First-principles data

r2SCAN run on Ac2 H4 S2 Sr1 (#139) finished: hole eff. mass (directional harmonic avg.) = 0.494 m₀
r2SCAN run on As3 Ir4 S4 Sb1 (#146) finished: hole eff. mass (directional harmonic avg.) = 0.555 m₀, IrSbS–IrAsS mixing energy (P213 endmembers as reference) = 26.58 meV per atom
r2SCAN+SOC run on Cs3 F6 Ga1 (#148) (remark: doubtful) finished: hole eff. mass (directional harmonic avg.) = 5.530 m₀
PBEsol run on Cl2 K1 Tl1 (#225) finished: hole eff. mass (directional harmonic avg.) = 1.329 m₀, Hill-averaged shear modulus G_H = 12.33 GPa, Young's modulus E in the Hill approximation = 32.02 GPa, elastic stiffness constant C11 = 52.00 GPa, elastic stiffness constant C12 = 13.72 GPa
r2SCAN run on Ba2 N3 P1 (#63) (remark: doubtful) finished: hole eff. mass (directional harmonic avg.) = 1.134 m₀
rVV10 run on ScTeI (Pmmn), sheet, 2 layers finished: hole eff. mass (directional harmonic avg.) = 0.235 m₀
HSE12s run on Sn2Se3Te (Pmn21) (remark: doubtful: the gap is so narrow that the bands may be inverted) finished: hole eff. mass (directional harmonic avg.) = 0.371 m₀
r2SCAN run on Mg2CdHgSeTe3 (Pm) finished: hole eff. mass (directional harmonic avg.) = 0.396 m₀, Hill-averaged shear modulus G_H = 13.86 GPa, Young's modulus E in the Hill approximation = 37.37 GPa, Mg₂Cd₂SeTe₃–Mg₂Hg₂SeTe₃ mixing energy (Pm endmembers as reference) = 0.183 meV per atom, ν_H = 0.348, isotropic aggregate V_P = 3.376 km/s
rVV10 run on V2MnBr6 (C2/m), sheet, 1 layer (remark: not the ground state; doubtful) finished: hole eff. mass (directional harmonic avg.) = 4.361 m₀
PBEsol run on Ag3 Au1 C8 K4 (#69) (remark: doubtful) finished: hole eff. mass (directional harmonic avg.) = 1.941 m₀
MVS run on Cd5HgTe6 (P31m) finished: hole eff. mass (directional harmonic avg.) = 0.373 m₀
MS-PBEl run on Ba1 Bi1 Hg1 Rb1 (#216) finished: hole eff. mass (directional harmonic avg.) = 0.387 m₀